DFT results

When the band of the bend of SiH bonded to three Si (4 modes per cell) at the reacting site before the step Cl* + H* → HCl(g) (at two bonded surface atoms (Si-Cl and Ge-H)) on Si(110) covered with hydrogen except at the reacting site (1.3 nm² supercell) is calculated with r2SCAN+rVV10 (remark: not checked against measurements; this method's intensities are noisy on Si and Ge, and weak ones by twofold or more), the per-cell infrared absorption intensity for light polarized normal to the surface is 2.2 km/mol.
When the band of the umbrella of CH3 bonded to Si (3 modes per cell) at the reacting site after the step O-H* + SiMe3(NMe2) → O-SiMe3* + HNMe2 on (001) facet of monoclinic HfO2 hydroxylated to 7.6 bridging OH sites per nm² (1.1 nm² supercell) is calculated with r2SCAN+rVV10 (remark: not checked against measurements; the product may have lower forms), the per-cell infrared absorption intensity for light polarized normal to the surface is 20 km/mol.
We ran rev-vdW-DF2 on the band of the bend of OH bonded to Hf and Si (one mode per cell) at the reacting site before the step O-HfCl3* + H2O → O-HfCl2(OH)* + HCl (earlier: HfCl4 binds at O-H and loses Cl as HCl) on α-cristobalite SiO2(101) with 4.9 single silanols per nm² (1.6 nm² cell) (remark: not checked against measurements) and found that its per-cell infrared absorption intensity for light polarized normal to the surface is 100 km/mol.
When the band of the N-H stretch of NH bonded to two Si (2 modes per cell) on amorphous Si3N4 at surface coverages of 4.3 nm⁻² for NH2 and 4.3 nm⁻² for NH (1.2 nm² supercell) is calculated with r2SCAN+rVV10 (remark: not checked against measurements; one small patch, and a learned potential made the glass), the per-cell infrared absorption intensity for light polarized normal to the surface is 6.3 km/mol.
We ran PBEsol on the band of the O-H stretch of OH bonded to two Al (the lower in wavenumber of 2 such; 2 modes per cell) at the reacting site before the step O-H* + Hf(OMe)4 → O-Hf(OMe)3* + MeOH on hydroxylated alpha-Al2O3 (0001) carrying 15.3 × 10¹⁴ bridging OH/cm² (1.4 nm² supercell) (remark: not checked against measurements) and found that its per-cell infrared absorption intensity for light polarized normal to the surface is 14 km/mol.
We ran rev-vdW-DF2 on the band of the symmetric Ge-H stretch of GeH3 bonded to Ge (one mode per cell) at the reacting site before the step GeH3* → GeH* + H2(g) (at two bonded surface atoms (Ge-GeH3 and Ge-H)) on otherwise H-covered Ge(110) (1.4 nm² cell) (remark: not checked against measurements) and found that its per-cell infrared absorption intensity for light polarized normal to the surface is 44 km/mol.